First-principles data

| crystal | symmetry | method | result |
|---|---|---|---|
| Sr<sub>2</sub>ZnWO<sub>6</sub> | P2<sub>1</sub>/c | r2SCAN meta-GGA | rms displacement at 298 K (W, c) 0.059 Å |
| SrAs2S4 | P1 | r²SCAN+rVV10 | rms displacement at 298 K (Sr, a) 0.120 Å; rms displacement at 298 K (Sr, b) 0.134 Å; rms displacement at 298 K (Sr, c) 0.131 Å; rms displacement at 298 K (As, a) 0.118 Å; rms displacement at 298 K (As, b) 0.119 Å; rms displacement at 298 K (As, c) 0.150 Å |
| InGa<sub>2</sub>As<sub>3</sub> | Cc | r²SCAN+rVV10 | rms displacement at 298 K (In, a) 0.101 Å; rms displacement at 298 K (In, b) 0.101 Å; rms displacement at 298 K (In, c) 0.103 Å; rms displacement at 298 K (Ga, a) 0.096 Å; rms displacement at 298 K (Ga, b) 0.095 Å; rms displacement at 298 K (Ga, c) 0.095 Å |
| gittinsite (CaZrSi<sub>2</sub>O<sub>7</sub>) | - | r2SCAN meta-GGA | rms displacement at 298 K (Si, a) 0.061 Å; rms displacement at 298 K (Si, b) 0.067 Å; rms displacement at 298 K (Si, c) 0.062 Å; rms displacement at 298 K (O, a) 0.086 Å; rms displacement at 298 K (O, b) 0.086 Å; rms displacement at 298 K (O, c) 0.089 Å |
| wolframite-type MnMoO<sub>4</sub> | P2/c | r²SCAN+U | rms displacement at 298 K (Mn, a) 0.079 Å; rms displacement at 298 K (Mn, b) 0.089 Å; rms displacement at 298 K (Mn, c) 0.078 Å; rms displacement at 298 K (Mo, a) 0.076 Å; rms displacement at 298 K (Mo, b) 0.066 Å; rms displacement at 298 K (Mo, c) 0.059 Å |
| Rb<sub>2</sub>CuV<sub>2</sub>O<sub>4</sub>(PO<sub>4</sub>)<sub>2</sub> | P2<sub>1</sub>/c | r2SCAN meta-GGA | rms displacement at 298 K (O, a) 0.121 Å; rms displacement at 298 K (O, b) 0.115 Å; rms displacement at 298 K (O, c) 0.129 Å |
| beta-B<sub>2</sub>O<sub>3</sub> | - | r2SCAN meta-GGA | rms displacement at 298 K (B, a) 0.055 Å; rms displacement at 298 K (B, b) 0.057 Å; rms displacement at 298 K (B, c) 0.054 Å; rms displacement at 298 K (O, a) 0.058 Å; rms displacement at 298 K (O, b) 0.059 Å; rms displacement at 298 K (O, c) 0.058 Å |
| InAl<sub>4</sub>Sb<sub>5</sub> | Imm2 | r²SCAN+rVV10 | rms displacement at 298 K (In, a) 0.121 Å; rms displacement at 298 K (In, b) 0.114 Å; rms displacement at 298 K (In, c) 0.118 Å; rms displacement at 298 K (Al, a) 0.109 Å; rms displacement at 298 K (Al, b) 0.106 Å; rms displacement at 298 K (Al, c) 0.109 Å |
| Cu2InAlSe3S | P1 | r2SCAN meta-GGA | rms displacement at 298 K (Al, a) 0.099 Å; rms displacement at 298 K (Al, b) 0.099 Å; rms displacement at 298 K (Al, c) 0.097 Å; rms displacement at 298 K (Se, a) 0.099 Å; rms displacement at 298 K (Se, b) 0.097 Å; rms displacement at 298 K (Se, c) 0.101 Å |
| Mg<sub>2</sub>TeSe | Cm | r²SCAN+rVV10 | rms displacement at 298 K (Se, a) 0.119 Å; rms displacement at 298 K (Se, b) 0.120 Å; rms displacement at 298 K (Se, c) 0.125 Å |
| Ag<sub>2</sub>Al<sub>2</sub>Te<sub>3</sub>Se | C2 | r²SCAN+rVV10 | rms displacement at 298 K (Ag, a) 0.176 Å; rms displacement at 298 K (Ag, b) 0.170 Å; rms displacement at 298 K (Ag, c) 0.177 Å; rms displacement at 298 K (Al, a) 0.114 Å; rms displacement at 298 K (Al, b) 0.119 Å; rms displacement at 298 K (Al, c) 0.118 Å |
| Ge<sub>4</sub>TeSe<sub>3</sub> | R3m | r²SCAN+rVV10 | rms displacement at 298 K (Ge, c) 0.122 Å; rms displacement at 298 K (Ge, perpendicular to c) 0.117 Å; rms displacement at 298 K (Te, c) 0.104 Å; rms displacement at 298 K (Te, perpendicular to c) 0.095 Å; rms displacement at 298 K (Se, c) 0.130 Å; rms displacement at 298 K (Se, perpendicular to c) 0.111 Å |
| AuSO<sub>4</sub> | P-1 | r²SCAN+rVV10 | rms displacement at 298 K (O, a) 0.137 Å; rms displacement at 298 K (O, b) 0.147 Å; rms displacement at 298 K (O, c) 0.148 Å |
| Ti(AsO<sub>4</sub>)F | C2/c | r2SCAN meta-GGA | rms displacement at 298 K (Ti, a) 0.072 Å; rms displacement at 298 K (Ti, b) 0.087 Å; rms displacement at 298 K (Ti, c) 0.072 Å; rms displacement at 298 K (As, a) 0.069 Å; rms displacement at 298 K (As, b) 0.074 Å; rms displacement at 298 K (As, c) 0.070 Å |
| BaAg2VSeS3 | P1 | r2SCAN meta-GGA | rms displacement at 298 K (Ag, a) 0.174 Å; rms displacement at 298 K (Ag, b) 0.174 Å; rms displacement at 298 K (Ag, c) 0.219 Å; rms displacement at 298 K (Ba, a) 0.128 Å; rms displacement at 298 K (Ba, b) 0.127 Å; rms displacement at 298 K (Ba, c) 0.120 Å |
| CuMn<sub>2</sub>GeS<sub>4</sub> | I-42m | r2SCAN meta-GGA | rms displacement at 298 K (S, c) 0.124 Å; rms displacement at 298 K (S, perpendicular to c) 0.122 Å |
| LiTlHPO<sub>3</sub> | C2 | r²SCAN+rVV10 | rms displacement at 298 K (O, a) 0.158 Å; rms displacement at 298 K (O, b) 0.131 Å; rms displacement at 298 K (O, c) 0.134 Å |
| TlSbO2 | C2/c | r²SCAN+rVV10 | rms displacement at 298 K (Tl, a) 0.130 Å; rms displacement at 298 K (Tl, b) 0.135 Å; rms displacement at 298 K (Tl, c) 0.134 Å; rms displacement at 298 K (Sb, a) 0.114 Å; rms displacement at 298 K (Sb, b) 0.123 Å; rms displacement at 298 K (Sb, c) 0.092 Å |
| Ca<sub>3</sub>Fe<sub>2</sub>N<sub>4</sub> | Imm2 | r2SCAN meta-GGA | rms displacement at 298 K (Ca, a) 0.084 Å; rms displacement at 298 K (Ca, b) 0.087 Å; rms displacement at 298 K (Ca, c) 0.123 Å; rms displacement at 298 K (Fe, a) 0.096 Å; rms displacement at 298 K (Fe, b) 0.073 Å; rms displacement at 298 K (Fe, c) 0.080 Å |
| Au<sub>5</sub>Sn | R32 | r2SCAN meta-GGA | rms displacement at 298 K (Au, c) 0.124 Å; rms displacement at 298 K (Au, perpendicular to c) 0.135 Å; rms displacement at 298 K (Sn, c) 0.119 Å; rms displacement at 298 K (Sn, perpendicular to c) 0.117 Å |
| MgSnAsP | Cc | r²SCAN+rVV10 | rms displacement at 298 K (Mg, a) 0.115 Å; rms displacement at 298 K (Mg, b) 0.115 Å; rms displacement at 298 K (Mg, c) 0.119 Å; rms displacement at 298 K (Sn, a) 0.101 Å; rms displacement at 298 K (Sn, b) 0.102 Å; rms displacement at 298 K (Sn, c) 0.097 Å |
| Cu<sub>2</sub>CdSnTe<sub>2</sub>Se<sub>2</sub> | Fmm2 | r²SCAN+rVV10 | rms displacement at 298 K (Cu, a) 0.139 Å; rms displacement at 298 K (Cu, b) 0.145 Å; rms displacement at 298 K (Cu, c) 0.148 Å; rms displacement at 298 K (Cd, a) 0.138 Å; rms displacement at 298 K (Cd, b) 0.138 Å; rms displacement at 298 K (Cd, c) 0.138 Å |
| ZnVO<sub>3</sub>F | P2<sub>1</sub>/m | r2SCAN meta-GGA | rms displacement at 298 K (O, a) 0.095 Å; rms displacement at 298 K (O, b) 0.097 Å; rms displacement at 298 K (O, c) 0.086 Å; rms displacement at 298 K (F, a) 0.084 Å; rms displacement at 298 K (F, b) 0.095 Å; rms displacement at 298 K (F, c) 0.111 Å |
| CaSc2MoO6 | P1 | r²SCAN+U | rms displacement at 298 K (Mo, a) 0.059 Å; rms displacement at 298 K (Mo, b) 0.059 Å; rms displacement at 298 K (Mo, c) 0.061 Å; rms displacement at 298 K (O, a) 0.076 Å; rms displacement at 298 K (O, b) 0.076 Å; rms displacement at 298 K (O, c) 0.078 Å |
| Cu<sub>2</sub>CdGeSe<sub>3</sub>S | Cm | r2SCAN meta-GGA | rms displacement at 298 K (Cu, a) 0.136 Å; rms displacement at 298 K (Cu, b) 0.131 Å; rms displacement at 298 K (Cu, c) 0.136 Å; rms displacement at 298 K (Cd, a) 0.124 Å; rms displacement at 298 K (Cd, b) 0.124 Å; rms displacement at 298 K (Cd, c) 0.133 Å |
| LaCoIrO<sub>6</sub> | P312 | r²SCAN+U | rms displacement at 298 K (La, c) 0.069 Å; rms displacement at 298 K (La, perpendicular to c) 0.094 Å; rms displacement at 298 K (Co, c) 0.073 Å; rms displacement at 298 K (Co, perpendicular to c) 0.063 Å; rms displacement at 298 K (Ir, c) 0.070 Å; rms displacement at 298 K (Ir, perpendicular to c) 0.060 Å |
| V<sub>2</sub>O<sub>3</sub>F | Cmcm | r²SCAN+U | rms displacement at 298 K (F, a) 0.102 Å; rms displacement at 298 K (F, b) 0.092 Å; rms displacement at 298 K (F, c) 0.078 Å |
| SrAl<sub>2</sub>As<sub>2</sub>O<sub>7</sub> | R32 | r2SCAN meta-GGA | rms displacement at 298 K (O, c) 0.118 Å; rms displacement at 298 K (O, perpendicular to c) 0.107 Å |
| Cd<sub>4</sub>Te<sub>3</sub>Se | R3m | r²SCAN+rVV10 | rms displacement at 298 K (Cd, c) 0.167 Å; rms displacement at 298 K (Cd, perpendicular to c) 0.162 Å; rms displacement at 298 K (Te, c) 0.146 Å; rms displacement at 298 K (Te, perpendicular to c) 0.146 Å; rms displacement at 298 K (Se, c) 0.145 Å; rms displacement at 298 K (Se, perpendicular to c) 0.129 Å |
| Cu<sub>2</sub>CdGeTe<sub>3</sub>S | Cm | r²SCAN+rVV10 | rms displacement at 298 K (S, a) 0.104 Å; rms displacement at 298 K (S, b) 0.109 Å; rms displacement at 298 K (S, c) 0.100 Å |
| BaSnS2 | Pm | r²SCAN+rVV10 | rms displacement at 298 K (S, a) 0.120 Å; rms displacement at 298 K (S, b) 0.108 Å; rms displacement at 298 K (S, c) 0.103 Å |
| Pd<sub>3</sub>S<sub>2</sub> | R32 | r2SCAN meta-GGA | rms displacement at 298 K (Pd, c) 0.086 Å; rms displacement at 298 K (Pd, perpendicular to c) 0.090 Å; rms displacement at 298 K (S, c) 0.084 Å; rms displacement at 298 K (S, perpendicular to c) 0.084 Å |